Sodium on the magnesium site (site 2 of 2) in F8Mg3Zn in C2/m (16.7% Na) was studied in mBJ, where its M_tot per cell equals 1 Bohr magnetons and its maximum local spin moment equals 0.278 Bohr magnetons.
Within PBEsol, gold on the magnesium site (site 1 of 2) in Mg2O3Zn in C2/m (1 in 12) is found to have a M_tot per cell of 1 Bohr magnetons and a maximum local spin moment of 0.463 Bohr magnetons.
Within PBEsol, a neutral titanium-site vacancy in O8Si3Ti in P2/m (48-atom cell) (remark: doubtful: the moment doesn't fit the electron count, so bands are partly filled on this k-mesh) is found to have a M_tot per cell of 2.381 Bohr magnetons and a maximum local spin moment of 0.291 Bohr magnetons.
Within BLYP, Si substituting for P (next to 4 Ga) in Ga3AlP4 in P-4m2 (1 in 16) (remark: doubtful) is found to have a M_tot per cell of 0.257 Bohr magnetons and a maximum local spin moment of 0.083 Bohr magnetons.